N12-SX run on Nb2CrCu [Fm-3m] finished: DOS near EF (about ±0.2 eV) = 0.582 states/eV per atom
HISS run on ordered AlP0.2As0.4Sb0.4 [R3m] finished: computed band-gap energy = 1.48 eV